Computed values

Within GGA-PBEsol, rhombohedral NiCdTe$_{2}$ [R-3m, rhombohedral] (fixed MnNiTe$_{2}$ cell) is found to have an average DOS within approximately ±0.2 eV of the Fermi level of 0.487 states/eV per atom and an average Fermi velocity of 7.034 10⁵ m/s.
trigonal GeHg$_{2}$SnO$_{5}$ [P3m1, trigonal] was studied in LDA, where its average DOS within approximately ±0.2 eV of the Fermi level equals 0.162 states/eV per atom.
Within rVV10, hexagonal MoZrLi$_{2}$O$_{4}$ [P-6m2, hexagonal] ((0001) in-plane biaxial strain of +3%) is found to have an average DOS within approximately ±0.2 eV of the Fermi level of 0.630 states/eV per atom.
HfZr4N5 [Immm] (at 4 GPa) was studied in GGA-PBEsol, where its average DOS within approximately ±0.2 eV of the Fermi level equals 0.308 states/eV per atom.
rhombohedral NbCrN$_{2}$ [R-3m, rhombohedral] was studied in LDA, where its average DOS within approximately ±0.2 eV of the Fermi level equals 0.535 states/eV per atom, its average Fermi velocity equals 4.836 10⁵ m/s, its spin polarisation in the vicinity of the Fermi level equals -3.37 % and its highest spin magnetic moment among all atomic sites equals 1.843 μB.
monoclinic Cr$_{3}$Se$_{4}$ [C2/m, monoclinic] (fixed Cr$_{3}$Te$_{4}$ cell) was studied in GGA-PBE, where its average DOS within approximately ±0.2 eV of the Fermi level equals 0.352 states/eV per atom, its spin polarisation in the vicinity of the Fermi level equals 100 % and its highest spin magnetic moment among all atomic sites equals 3.586 μB.
Within PBEsol+SOC, hexagonal Ni$_{6}$MoNb [P-6m2, hexagonal] (2.5 GPa) is found to have an average DOS within approximately ±0.2 eV of the Fermi level of 0.684 states/eV per atom.
tetragonal SnNbBa$_{2}$O$_{6}$ [P4/mmm, tetragonal] ((001) in-plane biaxial strain of -1.5%) was studied in GGA-PBEsol, where its average DOS within approximately ±0.2 eV of the Fermi level equals 0.292 states/eV per atom, its E(ε) − E(0) equals 5.337 meV/atom and its average in-plane normal stress (+ tensile, − compressive) equals -3.295 GPa.